formula & symmetry & case & functional & remark & result & measured \\
\hline
orthorhombic Pd$_3$Pt$_2$ & Immm, no. 71 & - & EAM (force field) & - & lowest optical phonon at the zone centre (negative if imaginary) 67.01 cm⁻¹ & - \\
monoclinic Cl$_3$CsSr & Cm, no. 8 & - & LAK & doubtful & computed band gap 5.63 eV & - \\
B1 OZn & - & - & HSE06@PBE & - & computed band gap 2.71 eV & OZn (wurtzite, P63mc): band gap = 3.37 eV \\
MnP-type GePd & Pnma, no. 62 & (100) slab, 11.7 Å thin film & PBE & - & density of states within about 0.2 eV of the Fermi level 0.432 states/eV per atom & - \\
monoclinic HfS$_8$SnZr$_2$ & C2/m, no. 12 & neutral S interstitial (S$_\text{i}$), supercell size: 24 atoms, reference: pure elements & MACE-MPA-0 (machine-learned potential) & - & defect formation energy 0.55 eV & - \\
rhombohedral Bi$_2$GaO$_6$Sc & R3, no. 146 & Ge-for-Bi substitution (GeBi) (site 1 of 2), 1 in every 8 substituted & PBEsol & - & substitution energy 1.17 eV & - \\
tetragonal MoNTi & I$\bar{4}$m2, no. 119 & (100) slab, 4.2 Å thin film & LDA & doubtful: it includes the strain energy of another functional's geometry & surface energy 2.29 J/m2 & - \\
tetragonal ordered Ta$_{0.5}$Nb$_{0.5}$C & P4/mmm, no. 123 & (110) slab, 8.9 Å thin film & PBE & doubtful: it includes the strain energy of another functional's geometry & surface energy 1.49 J/m2 & - \\
Al6AsP2Sb3 & P31m & - & PET-MAD-S 1.6 (machine-learned potential) & - & shear modulus (Hill average) 32.99 GPa; Young's modulus (Hill average) 84.04 GPa; highest zone-centre vibration of the computed cell 398.4 cm⁻¹; energy of mixing from Al2AsSb and Al2PSb in the P3m1 structure -1.190 meV/atom & - \\
monoclinic ordered W$_{0.5}$Mo$_{0.5}$SSe & Pm, no. 6 & 2D form, 2-layer slab & PBE+D3(BJ) & doubtful & electron affinity 3.55 eV & - \\
rhombohedral ordered AlP$_{0.5}$As$_{0.5}$ & R3m, no. 160 & neutral P vacancy (VP) (site 2 of 2), supercell size: 32 atoms, reference: pure elements & PBE+D3(BJ) & doubtful: it includes the strain energy of another functional's geometry & defect formation energy 4.34 eV & - \\
Bi2Sb2Se3Te3 & Cm & sheet, 2 layers & r2SCAN+D3(BJ)-ATM & - & cleavage energy 0.26 J/m2 & - \\
TiSn3O8 & C222 & neutral O vacancy (site 2 of 3), 36-atom cell & LDA & - & computed widest gap near the Fermi level 1.784 eV; computed gap between filled and empty levels 1.784 eV & - \\
rhombohedral ordered Mg$_{0.5}$Cd$_{0.5}$Se & R3m, no. 160 & - & r2SCAN & doubtful: it includes the strain energy of another functional's geometry & energy of formation -1.11 eV/atom & - \\
hcp Rh & P6$_3$/mmc, no. 194 & (0001) slab, 6.6 Å thin film & PBE & - & work function 5.27 eV & Rh (Fm-3m): work function = 4.65 eV \\
hexagonal B$_4$NbW & P$\bar{6}$m2, no. 187 & neutral B vacancy (VB) (site 5 of 6), 48-atom simulation cell & PBE & - & mean outward shift of the defect site's first shell of neighbours -0.078 Å; largest shift of a host atom 0.078 Å & - \\